DFT results

r²SCAN run on Sc2Fe3Al (P63/mmc, No. 194) finished: computed bandgap = 0.00 eV